First-principles data

[r2SCAN+rVV10] rutile TiO2 with 4 Al for Ti and 2 O vacancies in 16 formula units, lowest arrangement found, stress-free (remark: not checked against measurements): energy relative to 0.75 rutile TiO2 + 0.125 corundum Al2O3 = 175.0 meV per formula unit